HSE06 hybrid DFT gives the ε-InSe(0001) surface in P-6m2 (Se-terminated, with In beneath, from the bulk band edges) an ionization energy of 5.69 eV.
HSE06 hybrid DFT gives interstitial Ba in rhombohedral BaTiO3 in R3m a ZPL for capture of a valence-band hole (initial charge state +1) of 3.39 eV, a relaxation energy for hole capture in charge state +1 of 0.93 eV, an average phonon energy ⟨ħω⟩ for hole trapping at a defect of charge +1 of 79 meV, a Huang–Rhys factor S (lower bound, hole capture, q = +1) of 11.7, a classical activation energy for non-radiative capture of a hole by the defect with charge +1 of 1.63 eV and an emission peak energy for radiative hole capture in charge state +1 of 2.46 eV.
r2SCAN with HSE06 band edges predicts that a Si interstitial in Ga2SiS in I-42d has a PL FWHM (300 K, electron capture, initial charge +1) of 0.20 eV.
r2SCAN meta-GGA gives the (1 1 0) face of palladium germanide (Pd4Ge) in Cmmm (Pd-terminated, with Pd and Ge beneath) a displacement of surface palladium atoms away from the middle of the slab of -0.14 Å.
r2SCAN meta-GGA gives the (010) surface of Sc2NiSi2 in C2/m (ending in Sc2NiSi2 over Sc2NiSi2) a half the trace of the surface stress tensor (tensile positive) of 1.3 N/m.
r2SCAN with HSE06 band edges gives a K-on-Ba substitution in orthorhombic BaCu2Se2 (in the growth that favours it most) a defect formation energy at mid-gap of -0.36 eV.
HSE06 hybrid DFT gives lithium yttrium bromide (LiYBr4) in P2/m a theoretical monolayer energy gap of 4.44 eV.
r2SCAN meta-GGA gives the (0 1 0) face of tantalum sulfide (Ta6S) in P-1 (Ta-terminated, with Ta and S beneath) a WF of 3.80 eV.
r2SCAN meta-GGA predicts that the (0001) face of tantalum gallium carbide (Ta2GaC) in R3m (Ta-terminated, with C beneath and, on the other side, Ga-terminated, with Ta and C beneath) has an average surface formation energy of 2.53 J m⁻² and an azimuthally averaged mean surface stress (tensile > 0) of 1.1 N/m.
r2SCAN+rVV10 with HSE06 band edges gives a missing Sb atom in wurtzite InSb (in the growth that favours it most) a defect formation energy at mid-gap of 2.16 eV.
r2SCAN meta-GGA predicts that the (0 0 1) face of magnesium gallium nitride (MgGaN) in P4/nmm (Ga-terminated, with N beneath) has a displacement of surface gallium atoms away from the middle of the slab of 0.04 Å.
r2SCAN with HSE06 band edges predicts that Cd on Na's site in Na3Cd2AsO6 in C2/m (site 2a at 0 0 0, in the growth that favours it most) (remark: further charges may be stable) has a ΔE_f(q = +1) with the Fermi energy at the VBM of -2.06 eV.
r2SCAN meta-GGA predicts that the Sm2OS2(0 0 1) surface in P2_1/c (S-terminated, with S and O beneath) (remark: 4f levels left out) has a half the trace of the surface stress tensor (tensile positive) of 0.4 N/m.
HSE06 hybrid DFT predicts that the orthorhombic Ca2Ge(0 0 1) surface (Ca-terminated, with Ge beneath, from the bulk band edges) has a conduction band minimum below the vacuum level of 1.91 eV.
HSE06 hybrid DFT gives a Re-on-W substitution paired with a missing W atom in 2H-WSe2 (remark: the donor level of Re_W is probably too deep) a binding energy of the complex for E_F at the VBM (energy cost of separating the pair) of 0.13 eV, a binding energy of the complex for E_F at midgap (energy cost of separating the pair) of 0.83 eV, a binding energy of the complex for E_F at the CBM (energy cost of separating the pair) of 1.03 eV and a binding energy of the complex for neutral pair from neutral constituents (energy cost of separating the pair) of 1.22 eV.
r2SCAN+U gives the (10-11) face of nickel fluoride (NiF3) in R-3 (terminated by a half layer of Ni, with F beneath) (remark: The electron affinity lies outside the usual range, so it may be wrong) a local magnetic moment of the topmost Ni atoms of 1.73 Bohr magnetons.
r2SCAN+rVV10 gives a small electron polaron in Ag2CdGeTeSe3 in Cm (remark: no self-trapped carrier was found) a trapping energy of 0.00 eV.
r2SCAN+rVV10 gives the (10-1) surface of InPSe2S2 in C2 (ending in half a plane of Se over S, from the bulk band edges) an ionization energy of 6.33 eV.
RPA+ on r2SCAN's orbitals gives Be migration by the interstitial mechanism in In2O3 (bixbyite, charge +2) (remark: this method missed its lab check) an E_m (3D) of 1.67 eV.
r2SCAN with HSE06 band edges gives In on Sn's site in Al4SnO7 in Pmn21 a (+/0) charge transition level above the VBM of 1.01 eV, a (+/0) charge transition level below the CBM of 3.66 eV, a (0/-) charge transition level above the VBM of 2.37 eV and a (0/-) charge transition level below the CBM of 2.30 eV.
HSE06 hybrid DFT gives a F-on-S substitution in wurtz-stannite Ag2ZnSiS4 (site 2a at 0 0.39 0.85) a (+/-) charge transition level above the VBM of 2.04 eV and a (+/-) charge transition level below the CBM of 0.50 eV.
r2SCAN meta-GGA gives a neutral missing Si atom in Al4SiC4 in P6_3mc (Si-rich) a change in net magnetisation of 0.0 Bohr magnetons.
r2SCAN meta-GGA predicts that a random solid solution of CoGa0.5Zr0.5 in Pm-3m has an enthalpy of mixing of -7.9 meV per atom, an alloy interaction parameter of -0.063 eV per shared site, a spin magnetisation per atom of 0.34 Bohr magnetons per atom, a theoretical density of 8.25 g/cm3 and an excess volume relative to Vegard's law of 0.6 %.
HSE06 hybrid DFT gives the β-CdP2(1 0 1) surface (CdP-terminated, with P beneath, from the bulk band edges) a conduction band minimum below the vacuum level of 3.37 eV.